Crystal	Case	Theory	Remark	ΔE_TS relative to the clean surface (gas-phase reference for both) [eV]
reaction Al(CH3)3* → Al(CH3)2* + CH3* on Al/Ni-terminated NiAl(110) precovered with 0.6 iPr-amd per nm²	1.64 nm² cell, iPr-amd: N,N'-diisopropylacetamidinate	rev-vdW-DF2	this method missed its lab check on clean surfaces' barriers; the clean surface's cell may differ in width	-0.04
reaction H2* → 2 H* on Si-terminated tetragonal MoSi2(112) precovered with 16.9 F per nm²	surface cell area 1.24 nm²	rev-vdW-DF2	this method missed its lab check on clean surfaces' barriers; the barrier may be too high, as the path starts above the reactants' lowest state; the surface itself rearranges; the layer rearranges into a higher form than its reference, and a lower one may exist; may include a further rebuilding of the surface; the saddle is mainly another motion than the bond's breaking; it binds differently on the clean surface	0.56
CO* decomposition to C* and O* over carbon-covered Mo(110) (8.9 C adatoms per nm²)	surface cell area 1.12 nm²	r²SCAN+rVV10//rev-vdW-DF2	the same calculation in rev-vdW-DF2 missed its lab check on clean surfaces' barriers; the layer has a lower arrangement that the search missed; the surface itself rearranges; the layer rearranges into a higher form than its reference, and a lower one may exist; may include a further rebuilding of the surface	-0.39
elementary step H2* → 2H* on Ir(111) with a F precoverage of 7.8 × 10¹⁴ atoms/cm²	surface cell area 1.03 nm²	r²SCAN+rVV10//rev-vdW-DF2	the same calculation in rev-vdW-DF2 missed its lab check on clean surfaces' barriers; it binds differently on the clean surface; the clean surface's value is doubtful	-0.84
NH3* → NH2* + H* on acac-precovered Ru(0001) (2.5 acac/nm²)	1.59 nm² cell, acac: acetylacetonate	r²SCAN+rVV10//rev-vdW-DF2	the same calculation in rev-vdW-DF2 missed its lab check on clean surfaces' barriers; the barrier may be too high, as the path starts above the reactants' lowest state; the clean surface's cell may differ in width	0.26
reaction Al(CH3)3* → Al(CH3)2* + CH3* on Al-terminated θ-CuAl2(001) precovered with 1.6 dmap per nm²	1.83 nm² cell, dmap: 1-dimethylamino-2-propoxide	r²SCAN+rVV10//rev-vdW-DF2	the same calculation in rev-vdW-DF2 missed its lab check on clean surfaces' barriers; the layer rearranges into a higher form than its reference, and a lower one may exist; the clean surface's cell may differ in width	0.27
reaction Rh(acac)3* → Rh(acac)2* + acac* on Rh(111) precovered with 2.5 CH3 per nm²	1.57 nm² cell, acac: acetylacetonate	optB88-vdW//rev-vdW-DF2	the same calculation in rev-vdW-DF2 missed its lab check on clean surfaces' barriers; the layer rearranges into a higher form than its reference, and a lower one may exist; the search may have missed a lower arrangement of the layer; DFT didn't follow the whole path; the saddle is mainly another motion than the bond's breaking; the clean surface's value is doubtful	0.10
the reaction SiH2Cl2* → SiHCl2* + H* on Co/Si-terminated CoSi(100) precovered with 20.5 Co per nm²	1.17 nm² cell	rev-vdW-DF2	this method missed its lab check on clean surfaces' barriers; the saddle is mainly another motion than the bond's breaking; it binds differently on the clean surface; further bonds break past the saddle	0.78
SiH2Cl2* dissociation to SiH2Cl* and Cl* on N(CH3)2-precovered (3.7 nm⁻²), Si-terminated C54-TiSi2(111)	surface cell area 1.36 nm²	r²SCAN+rVV10//rev-vdW-DF2	the same calculation in rev-vdW-DF2 missed its lab check on clean surfaces' barriers; the layer rearranges into a higher form than its reference, and a lower one may exist; it binds differently on the clean surface; the clean surface's value is doubtful	1.04